Computed values

According to r2SCAN meta-GGA, an O atom (bonded to 1 In, 1 Ga and 1 Zn; 3.89 Å from the defect) at an O vacancy holding one H (charge +1; as H on metal; the missing O was bonded to 2 Ga and 1 Zn; nearest metals Ga at 1.7 Å, Zn at 1.8 Å, Ga at 2.1 Å, Zn at 3.6 Å and In at 3.6 Å) in InGaZnO4 quenched into the amorphous state at 3 K ps⁻¹ (remark: such values missed their lab check; a learned potential made the glass; includes a lasting rearrangement of the glass) has a C_Q(¹⁷O) of 5.00 MHz and an asymmetry parameter of the nuclear quadrupole interaction of 0.24.